Relaxed structures from a DFT study of a regular Hf atom (as a self-trapping site) near the interface of La-doped HfO2/SiO2 on Si(001)

They can include metastable forms and reference structures, such as a clean host or a free molecule. Learned potentials proposed many of the starting structures, and made any amorphous part.

A periodic cell (H4Hf29La4O128Si122, charge -1, net moment 1 μB), relaxed in HSE06:
287
Lattice="10.8885 0 0 0 10.8885 0 -0.2157 0.2866 38.3443" pbc="T T T"
Si 7.345 1.501 0.183
Si 3.55 9.467 0.329
Si 6.425 6.603 0.369
Si 9.244 3.963 0.493
Si 1.633 7.018 0.493
Si 4.304 4.353 0.552
Si 9.94 10.037 0.551
Si 0.68 0.947 0.664
Si 5.53 2.625 1.529
Si 5.311 8.322 1.556
Si 8.014 5.505 1.734
Si 10.874 8.21 1.694
Si 2.501 0.028 1.813
Si 8.239 0.094 1.831
Si 10.746 2.779 1.851
Si 2.767 5.523 1.879
Si 4.037 1.413 2.965
Si 9.441 6.874 3.02
Si 6.72 9.597 2.989
Si 1.31 4.142 3.107
Si 6.726 4.053 3.067
Si 4.076 6.979 3.135
Si 1.253 9.529 3.205
Si 9.434 1.486 3.28
Si 5.36 0.058 4.373
Si 2.696 2.764 4.401
Si 5.398 5.498 4.402
Si 10.803 5.521 4.409
Si 8.08 8.233 4.376
Si 10.812 0.056 4.516
Si 2.663 8.225 4.52
Si 8.043 2.819 4.551
Si 1.332 1.418 5.809
Si 6.677 1.406 5.815
Si 4.012 4.158 5.765
Si 9.461 4.185 5.818
Si 1.273 6.85 5.812
Si 6.765 6.851 5.771
Si 4.032 9.614 5.807
Si 9.419 9.575 5.794
Si 5.34 2.799 7.145
Si 10.826 2.794 7.127
Si 2.644 5.486 7.133
Si 5.389 8.218 7.117
Si 10.804 8.236 7.139
Si 8.072 10.936 7.133
Si 2.676 0.065 7.173
Si 8.113 5.532 7.171
Si 4.001 1.446 8.528
Si 9.444 1.42 8.47
Si 1.289 4.14 8.498
Si 6.731 4.147 8.495
Si 4.014 6.861 8.474
Si 9.467 6.895 8.521
Si 1.292 9.584 8.507
Si 6.732 9.581 8.495
Si -0.056 0.1 9.828
Si 5.396 0.085 9.829
Si 8.062 2.75 9.834
Si -0.048 5.524 9.831
Si 5.373 5.514 9.839
Si 2.655 8.199 9.842
Si 8.091 8.243 9.848
Si 2.614 2.779 9.86
Si 9.463 4.125 11.11
Si 4.033 9.606 11.141
Si 3.997 4.132 11.174
Si 1.316 6.834 11.238
Si 6.74 6.873 11.2
Si 9.451 9.644 11.156
Si 1.269 1.445 11.256
Si 6.698 1.426 11.268
Si 8.103 5.427 12.457
Si 5.388 8.284 12.509
Si 10.816 8.281 12.463
Si 2.706 10.953 12.515
Si 5.257 2.778 12.604
Si 10.765 2.847 12.565
Si 2.672 5.418 12.593
Si 8.131 10.977 12.575
Si 9.486 6.824 13.722
Si 4.048 6.881 13.826
Si 1.303 9.634 13.821
Si 6.694 4.146 13.863
Si 6.765 9.613 13.917
Si 9.421 1.513 13.966
Si 1.297 4.056 14.028
Si 3.899 1.414 14.061
Si 0.317 0.471 15.045
Si 0.237 5.849 15.091
Si 5.631 5.786 15.15
Si 7.927 7.907 15.05
Si 2.479 8.05 15.083
Si 5.617 0.3 15.248
Si 7.758 2.617 15.282
Si 1.983 2.169 15.376
O 1.352 6.96 15.548
O 6.791 6.87 15.626
O 6.691 1.447 15.739
O 8.849 8.366 16.333
H 5.03 5.218 16.385
H -0.083 10.867 16.381
O 10.483 5.429 16.533
O 3.168 8.587 16.473
O 8.2 3.421 16.649
O 5.047 10.474 16.614
O 2.024 2.344 17.06
Si 3.796 9.778 17.341
O 2.656 10.834 17.695
Si 8.907 8.306 17.922
Si 10.515 5.628 18.108
Si 8.13 3.97 18.157
Si 1.911 1.253 18.28
O 7.237 5.313 18.353
O 9.446 9.726 18.418
O 9.88 7.1 18.53
O 7.441 7.98 18.512
O 0.371 0.809 18.605
O 9.61 4.413 18.676
O 1.099 5.598 18.773
O 4.318 9.171 18.763
O 7.496 2.812 19.07
O 5.197 6.707 19.076
Si 6.816 6.634 19.183
Si 10.303 10.673 19.409
O 2.56 1.695 19.698
Si 4.274 7.857 19.727
O 5.689 1.016 19.88
O 2.804 7.223 19.996
O 3.199 4.663 20.121
Si 2.044 5.786 20.064
Si 6.548 2.308 20.262
O 0.304 9.573 20.255
O 9.343 0.567 20.41
O 5.593 3.603 20.663
O 7.276 6.67 20.736
O 2.856 9.896 20.861
O 5.093 8.474 21.009
Hf 4.736 10.601 21.032
O 0.585 3.114 21.27
Si 4.257 4.307 21.292
O 1.06 5.684 21.379
La 9.935 7.429 21.475
Si 1.396 9.791 21.475
Hf 2.125 1.958 21.639
O 7.442 2.124 21.605
O 9.5 5.027 21.602
O 8.47 9.178 21.664
Si 0.059 4.439 21.977
Hf 8.342 0.296 22.085
O 4.884 5.583 22.056
O 1.061 0.315 22.224
O 3.913 0.913 22.338
Hf 6.77 8.311 22.319
O 6.319 10.408 22.303
O 3.468 3.401 22.359
La 7.313 4.643 22.42
O 1.076 8.563 22.428
O 7.79 6.807 23.16
O 9.593 0.586 23.528
O 0.053 4.19 23.562
O 2.628 6.824 23.714
O 10.2 7.453 23.752
O 5.277 8.131 23.825
O 1.958 1.979 23.919
Hf 4.47 6.368 23.914
O 5.798 2.45 24.112
Hf 3.987 1.72 24.218
O 7.54 9.114 24.344
O 6.137 5.079 24.405
Hf 1.135 7.893 24.444
Hf 0.441 0.813 24.485
Hf 8.632 7.482 24.972
O 1.322 9.948 24.961
O 4.154 10.782 25.043
Hf 5.861 9.705 25.3
Hf 10.721 4.314 25.522
O 0.77 6.078 25.465
O 8.99 5.485 25.574
O 10.399 2.161 25.723
Hf 6.014 3.619 25.755
O 4.17 5.909 25.862
O 4.217 2.672 26.188
O 2.219 7.967 26.298
O 9.821 8.478 26.252
O 7.729 2.962 26.41
O 4.806 8.652 26.598
Hf 2.768 9.893 26.588
O 6.667 10.872 26.676
O 1.92 0.872 26.791
O 1.52 4.046 26.797
Hf 2.31 5.975 26.784
O 7.417 7.383 26.814
O 6.317 5.023 27.313
Hf 9.188 1.982 27.441
Hf 5.395 6.842 27.362
O 9.886 4.097 27.535
Hf 8.297 5.445 27.538
O 9.697 10.913 27.758
Hf 3.238 1.964 27.858
Hf 9.023 8.788 28.022
O 4.092 10.871 27.98
O 3.789 5.964 28.3
O 1.091 6.152 28.419
O 1.751 9.557 28.459
Hf 6.172 0.325 28.562
O 9.227 6.806 28.691
O -0.119 2.146 28.799
Hf 0.697 4.064 28.794
O 7.626 1.777 28.95
O 5.058 2.102 29.083
O 7.428 9.586 29.055
O 2.528 3.376 29.151
Hf 0.375 11.065 29.164
O 5.786 7.207 29.313
O 8.023 4.648 29.43
O 10.374 9.16 29.499
O 2.297 0.919 29.612
Hf 1.17 7.737 29.734
O 3.228 8.008 29.865
Hf 3.265 10.031 30.009
Hf 6.711 3.282 30.148
O 5.275 10.193 30.177
Hf 4.139 6.16 30.25
O 5.111 4.415 30.523
O -0.037 4.63 30.652
Hf 6.477 8.602 30.66
Hf 9.098 5.884 30.815
O 2.185 5.769 30.851
O 8.122 7.607 30.92
O -0.166 7.138 31.028
O -0.079 0.532 31.165
La 3.59 2.349 31.173
O 1.509 9.242 31.23
O 6.106 2.006 31.667
O 1.189 2.896 31.764
O 7.875 4.257 31.839
Si 1.345 4.67 31.809
O 5.128 7.407 31.771
O 3.359 10.892 31.89
La 9.788 8.944 32.013
Si 0.059 1.779 32.191
O 9.45 2.33 32.302
O 7.28 9.572 32.488
O 2.956 4.293 32.555
O 9.28 6.535 32.941
Si 8.492 3.381 33.063
Hf 2.306 9.7 33.102
O 0.668 5.226 33.156
Si 6.037 1.957 33.29
Si 4.648 7.423 33.339
O 3.127 7.938 33.381
O 4.825 3.022 33.628
O 0.523 1.309 33.691
O 5.797 0.446 33.81
Si 3.977 4.436 33.803
O 4.795 5.85 33.771
O 7.387 2.561 33.907
Si 10.158 5.597 33.889
O 0.307 9.717 33.886
Si 6.507 9.849 33.897
O 9.334 4.218 34.131
O 5.531 8.549 34.11
O 3.061 10.669 34.656
Si 0.046 11.073 34.791
O 3.249 4.424 35.208
O 9.425 0.514 35.269
O 10.515 6.168 35.346
O 7.406 9.882 35.251
Si 2.616 0.401 36.055
O 2.744 2.016 36.064
O 0.996 11 36.092
Si 8.256 10.816 36.276
Si 2.507 3.578 36.355
O 0.966 4.075 36.368
Si 0.093 5.411 36.698
O 7.263 0.978 37.051
O 3.461 10.627 37.274
O 9.061 9.969 37.399
O 9.69 4.972 37.536
O 0.937 6.5 37.51
H 6.843 7.411 37.474
H 0.819 1.773 37.686
O 3.189 3.942 37.744
O 8.019 3.117 38.226
O 5.101 5.753 38.236
O 2.411 8.468 38.259
